Q: What does r²SCAN+rVV10 give for Cs2CaTe2 (Ibam)?
A: The formation energy per atom is -1.49 eV/atom.

Task: estimate the r²SCAN+rVV10 result for Ni2HfZrS6 (R-3m).
Answer: formation energy per atom -1.14 eV/atom

Q: What does r2SCAN give for CaCuSnS2 (R-3m)?
A: The formation energy per atom is -0.96 eV/atom.

Task: estimate the r²SCAN+rVV10 result for In3SbS4 (P-4m2).
Answer: formation energy per atom -0.61 eV/atom

Q: What does r²SCAN+rVV10 give for LaCuSiTe4 (I222)?
A: The formation energy per atom is -0.69 eV/atom.

Task: estimate the r²SCAN+U result for ZrTiVO6 (P2_1/c).
Answer: formation energy per atom -3.19 eV/atom

Q: What does r2SCAN give for Ru2WO6 (P21/c)?
A: The formation energy per atom is -1.58 eV/atom.

Q: What does r2SCAN give for AlTi3N5 (I4_1/amd)?
A: The formation energy per atom is -1.55 eV/atom.

Task: estimate the r2SCAN result for Ca3O2 (Pmmn).
Answer: formation energy per atom -2.53 eV/atom

Q: What does HSE06 give for TlMg2OsO6 (C2)?
A: The formation energy per atom is -1.59 eV/atom.

Task: estimate the r2SCAN result for Fe6H (P4/mmm).
Answer: formation energy per atom 0.02 eV/atom

Q: What does r2SCAN give for Hf3B (Cmcm)?
A: The formation energy per atom is -0.28 eV/atom.

Task: estimate the r²SCAN+rVV10 result for Ni2GeTe5 (Pm).
Answer: formation energy per atom -0.10 eV/atom

Task: estimate the r2SCAN result for Ni5B3 (P4/mmm).
Answer: formation energy per atom -0.14 eV/atom

Task: estimate the r²SCAN+U result for magnesite (MgCO3) (R-3c).
Answer: formation energy per atom -2.30 eV/atom
In the lab, it shows a formation enthalpy of -1095.8 kJ/mol (magnesite, 298.15 K).

Q: What does r2SCAN give for InTiO (P-6m2)?
A: The formation energy per atom is -1.53 eV/atom.